Simulation summary

crystal & symmetry & functional & remark & mixing energy relative to Ga$_{2}$S$_{3}$ and Al$_{2}$S$_{3}$ in the Cc structure [meV per atom] \\
\hline
AlGaS$_{3}$ (aluminum gallium sulfide) & Cc, #9 & HSE12s & doubtful: it includes the strain energy of another functional's geometry & 1.749 \\